NbP (I41md), NbAs-type structure, in tension along [001], other stresses relaxed; DFT-r2SCAN; lowest vibrational frequency of a small supercell strained 27.5% in tension (rigid translations removed, imaginary shown as negative) 1.66 THz
Co (P63/mmc), in shear on (11-22) along [11-2-3], other stresses relaxed; DFT-PBEsol; min. phonon freq. (10.5% shear strain, small-supercell q-points, excl. Γ acoustic modes, imaginary if < 0) 3.31 THz